Simulation summary

Calculations on monoclinic PtSSe$_{2}$TeZr (space group Cm, No. 8) with MS-PBEl yield an electronic DOS in a window of about ±0.4 eV centered on the Fermi energy of 0.140 states/eV per atom.

With DFT (LDA), we obtain for TaVIr6Al4 (space group I4/mmm) (-1.2% uniaxial strain along [001]) an electronic DOS in a window of about ±0.4 eV centered on the Fermi energy of 0.381 states/eV per atom.

Calculations on monoclinic AsLa$_{3}$PSe (space group C2/c, No. 15) with HSEsol+SOC yield an electronic DOS in a window of about ±0.4 eV centered on the Fermi energy of 0.269 states/eV per atom and a ΔH$_{mix}$ relative to La$_{3}$As$_{2}$Se (Immm) and La$_{3}$P$_{2}$Se (Immm) of 1.697 meV atom⁻¹.

With r²SCAN-L, we obtain for FePtNi2N (space group P4/mmm) (remark: not the ground state) an electronic DOS in a window of about ±0.4 eV centered on the Fermi energy of 0.908 states/eV per atom, a spin polarization around the Fermi energy of -1.38 % and a largest atomic spin magnetic moment of 2.740 μB.

Calculations on InGeGaSe3 (space group Fmm2) with DFT-r2SCAN yield an electronic DOS in a window of about ±0.4 eV centered on the Fermi energy of 0.300 states/eV per atom and a highest zone-center phonon frequency of the computed cell of 176.8 cm^-1.

Calculations on monoclinic Al$_{2}$Ga$_{4}$N$_{4}$PSb (space group Cm, No. 8) (+1.5% equibiaxial strain in (100)) with SOGGA yield an electronic DOS in a window of about ±0.4 eV centered on the Fermi energy of 0.178 states/eV per atom, a strain energy of 5.580 meV atom⁻¹ and a half-trace of the in-plane stress tensor (compression negative) of 4.061 GPa.

With rVV10, we obtain for WReSSe3 (space group Pmn21) an electronic DOS in a window of about ±0.4 eV centered on the Fermi energy of 0.392 states/eV per atom, a Hill shear modulus of 29.51 GPa, a VRH-averaged elastic modulus E of 73.72 GPa and a ν$_{VRH}$ of 0.249.

With optB88-vdW, we obtain for fcc zinc an electronic DOS in a window of about ±0.4 eV centered on the Fermi energy of 0.317 states/eV per atom.

With DFT-r2SCAN, we obtain for orthorhombic GeLa$_{2}$SnZn$_{2}$ (space group Amm2, No. 38) an electronic DOS in a window of about ±0.4 eV centered on the Fermi energy of 0.577 states/eV per atom.

Calculations on La3Y2Si2O12 (space group C2/m) with optB88-vdW yield an electronic DOS in a window of about ±0.4 eV centered on the Fermi energy of 0.562 states/eV per atom.

Calculations on monoclinic In$_{2}$La$_{3}$S$_{3}$Se$_{3}$Y (space group Cm, No. 8) with DFT-r2SCAN yield an electronic DOS in a window of about ±0.4 eV centered on the Fermi energy of 0.447 states/eV per atom.

Calculations on HfTaSeTe3 (space group P1) with optB88-vdW yield an electronic DOS in a window of about ±0.4 eV centered on the Fermi energy of 0.516 states/eV per atom.

With DFT (LDA), we obtain for L12 TiPd3 (space group Pm-3m) an electronic DOS in a window of about ±0.4 eV centered on the Fermi energy of 0.937 states/eV per atom.

Calculations on monoclinic SeSn$_{4}$Te$_{7}$ (space group Cm, No. 8) with rev-vdW-DF2 yield an electronic DOS in a window of about ±0.4 eV centered on the Fermi energy of 0.457 states/eV per atom.

With DFT-r2SCAN, we obtain for monoclinic AsGa$_{2}$In$_{2}$N$_{3}$ (space group Pm, No. 6) an electronic DOS in a window of about ±0.4 eV centered on the Fermi energy of 0.101 states/eV per atom and a highest zone-center phonon frequency of the computed cell of 569.5 cm^-1.

Calculations on CoInO4 (space group P21/c) with DFT (LDA) yield an electronic DOS in a window of about ±0.4 eV centered on the Fermi energy of 0.600 states/eV per atom, a spin polarization around the Fermi energy of -48.73 % and a largest atomic spin magnetic moment of 0.976 μB.